DFT results

V2CN in P63/mmc by r2SCAN meta-GGA -> shear modulus 222 GPa, Young's modulus 543 GPa
TiMoNi2B2 in Pmn21 by r2SCAN meta-GGA -> shear modulus 172 GPa, Young's modulus 427 GPa
Tl3SbSe3 in P2_13 by r²SCAN+rVV10 -> shear modulus 10 GPa, Young's modulus 28 GPa
GdRh3B2 in P6/mmm by r2SCAN meta-GGA -> shear modulus 68.5 GPa, Young's modulus 186 GPa
potassium germanium bromide in P2_13 by r2SCAN meta-GGA -> shear modulus 3 GPa, Young's modulus 9 GPa
BaLa2U2O10 in R-3m by r2SCAN meta-GGA -> shear modulus 53 GPa, Young's modulus 142 GPa
Ti2Nb3Re2Cu in R-3m by r2SCAN meta-GGA -> shear modulus 72.1 GPa, Young's modulus 193 GPa
Mn3AlC in Pm-3m by r2SCAN meta-GGA -> shear modulus 78 GPa, Young's modulus 192 GPa
NaBaTa2O6 in P63/mmc by r2SCAN meta-GGA -> shear modulus 72 GPa, Young's modulus 188 GPa
Ni3InC in Pm-3m, no spin by r2SCAN meta-GGA -> shear modulus 74 GPa, Young's modulus 197 GPa
YSiTe in Pnma by r2SCAN meta-GGA -> shear modulus 30 GPa, Young's modulus 75 GPa
Tl4U3O11 in C2/m, no spin by r2SCAN meta-GGA -> shear modulus 14 GPa, Young's modulus 37 GPa
MgSi(PO4)2 in C2, no spin by r2SCAN meta-GGA -> shear modulus 22.9 GPa, Young's modulus 45.3 GPa
TiCuSn in P6_3mc by r2SCAN meta-GGA -> shear modulus 56 GPa, Young's modulus 144 GPa
divanadium carbide in Pbcn by r2SCAN meta-GGA -> shear modulus 125 GPa, Young's modulus 322 GPa
Sr2Rh2Sn in Fdd2 by r2SCAN meta-GGA -> shear modulus 21 GPa, Young's modulus 56 GPa